Calculated properties

Ga$_{4}$NPSbAs (I-4) | GGA-PBEsol | θ$_{D}$ from elastic constants 367.2 K